First-principles data

Within HSE, Sr₂LuBiO₆ (R-3, #148) is found to have a calculated widest gap near the Fermi level of 3.528 eV and a calculated gap between filled and empty levels of 3.528 eV.
Within GGA-PBEsol, platinum replacing palladium (Pt_{Pd}) (next to 4 Pd and 8 V) in V₂Pd₃ (I4/mmm, #139) (substituted fraction x = 1/15) is found to have a density of states within about 0.4 eV of the Fermi level of 0.953 states/eV per atom.
Within HISS, a (010) film of BeZnTe₂ (~8 Å slab cut parallel to {11-20} of the hexagonal parent structure, with Se occupying the outermost Te sites) is found to have an electron affinity of 2.86 eV.
the Ti₄FeRh (101) surface (P4/mmm, #123) (thickness t = 5.7 Å) was studied in r²SCAN, where its density of states within about 0.2 eV of the Fermi level equals 0.951 states/eV per atom.
A (100) film of Ti2C (about 10 Å thick, with Zr for the outermost Ti) was studied in HSE (remark: doubtful), where its work function equals 3.59 eV.
Ti2Fe2Rh2GaAl (P-4m2) was studied in HSE, where its calculated widest gap near the Fermi level equals 1.127 eV and its calculated gap between filled and empty levels equals 1.127 eV.
the famatinite-type InGa₃N₄ (100) surface (thickness t = 11.6 Å) was studied in HISS (remark: doubtful: it includes the strain energy of another functional's geometry), where its surface energy equals 2.57 J/m2.
the Mg₂BN₂Br (001) surface (C2/c, #15) (thickness t = 12.2 Å) was studied in LDA, where its surface energy equals 0.64 J/m2.